* MoAu4Ni3 (I4/mmm), at 6 GPa: GGA-PBEsol net magnetization 0.0 μB/atom
* MnFe4Ni3 (Pmm2): GGA-PBEsol (remark: doubtful) net magnetization 1.0 μB/atom
* Ti4CoCu (No. 123), -1% biaxial strain parallel to (110): SCAN+rVV10 net magnetization 0.1 μB/atom
* cubic SrVO3: LDA (remark: doubtful) net magnetization 0.0 μB/atom